Calculated properties

The nitrogen-nitrogen pair ($\mathrm{N_{O}}$–$\mathrm{N_{O}}$) in HfO$_2$ (hafnia) (space group Pca2$_1$) (charge +1, spin 1/2, on the O site with 3 Hf at a mean 2.10 Å and the O site with 3 Hf at a mean 2.10 Å, about C1 symmetry, nucleus: Hf with 6 O at 2.10 to 2.31 Å and 1 N at 2.17 Å, 3.04 Å from the atom with the most spin) was studied in DD-PBE0 on HSE06 geometries (remark: the electron may be partly the host's own; the isotropic part lacks core polarization), where its ¹⁷⁷Hf isotropic hyperfine parameter a$_{iso}$ equals 84.1 MHz and its axial part (A∥ − A$_{iso}$)/2 of the ¹⁷⁷Hf hyperfine tensor equals 6.95 MHz.